DFT results

At the DFT-HSE06 level, Cr replacing Zr (CrZr) in tetragonal ZrSiO₄ (I4₁/amd, no. 141) (remark: this method missed its lab check on levels) shows an emission linewidth at room temperature for hole capture by the -2 charge state of 0.78 eV. At the DD-RSH-CAM level, Te on S's site in Zn4SeS3 (P-43m) (an ordered alloy) (remark: a charge may not be stable; not converged with the cell's size) shows a FWHM at room temperature of the luminescence from electron capture by a centre of charge +1 of 0.38 eV.